{"formula": "W₃Mo₃S₂₀", "sg": "Pm", "case": "carriers: holes", "xc": "HSE06 with spin-orbit coupling where it matters, at 300 K", "HSE06 hole DOS mass [mₑ]": 0.77}
{"formula": "GeH", "sg": "P3̄m1", "xc": "DFT-HSE06", "HSE06 hole DOS mass [mₑ]": 0.51, "p-type Fermi surface complexity factor calculated with the HSE06 hybrid functional": 2.9, "HSE06 hole effective mass along the lightest direction [mₑ]": 0.17, "largest eigenvalue of the HSE06 hole effective mass tensor [mₑ]": 10.93, "minimum vertical separation between the two highest valence bands near the VBM (HSE06) [eV]": 0.21, "assured valence-band Fermi surface complexity factor Nv*K* from HSE06": 2.9}
{"formula": "delafossite AgAlO₂", "sg": "R3̄m", "xc": "HSE06 with spin-orbit coupling where it matters, at 300 K", "HSE06 hole DOS mass [mₑ]": 9.11}
{"formula": "γ-GeSe", "sg": "P6₃mc", "case": "carriers: holes", "xc": "HSE06 with spin-orbit coupling where it matters, at 300 K", "HSE06 hole DOS mass [mₑ]": 0.78}
{"formula": "Cd₃Te₂S", "sg": "Cmc2₁", "xc": "HSE06 with spin-orbit coupling where it matters, at 300 K", "HSE06 hole DOS mass [mₑ]": 1.01, "electron density-of-states effective mass (HSE06) [mₑ]": 0.12}
{"formula": "Cd₂Zn₃InGa₄As₅S₅", "sg": "Pmm2", "case": "carriers: holes", "xc": "HSE06 with spin-orbit coupling where it matters, at 300 K", "HSE06 hole DOS mass [mₑ]": 0.58}
{"formula": "CaPbSe₂", "sg": "I4₁/amd", "xc": "DFT-HSE06", "HSE06 hole DOS mass [mₑ]": 1.29, "electron density-of-states effective mass (HSE06) [mₑ]": 1.21, "p-type Fermi surface complexity factor calculated with the HSE06 hybrid functional": 14.1, "HSE06 hole effective mass along the lightest direction [mₑ]": 0.15, "largest eigenvalue of the HSE06 hole effective mass tensor [mₑ]": 5.73, "minimum vertical separation between the two highest valence bands near the VBM (HSE06) [eV]": 0.03}
{"formula": "InGe₃Te", "sg": "P6₃mc", "xc": "HSE06 with spin-orbit coupling where it matters, at 300 K", "HSE06 hole DOS mass [mₑ]": 0.51, "electron density-of-states effective mass (HSE06) [mₑ]": 0.13}
{"formula": "Ag₃HgPO₄", "sg": "P1", "case": "carriers: holes", "xc": "HSE06 with spin-orbit coupling where it matters, at 300 K", "HSE06 hole DOS mass [mₑ]": 3.44}
{"formula": "Si(SO₄)₂", "sg": "P3̄", "xc": "HSE06 with spin-orbit coupling where it matters, at 300 K", "HSE06 hole DOS mass [mₑ]": 6.09}
{"formula": "NaSbO2", "sg": "C2/c", "xc": "HSE06 with spin-orbit coupling where it matters, at 300 K", "HSE06 hole DOS mass [mₑ]": 2.03}
{"formula": "TlF-I", "xc": "HSE06 with spin-orbit coupling where it matters, at 300 K", "HSE06 hole DOS mass [mₑ]": 13.11}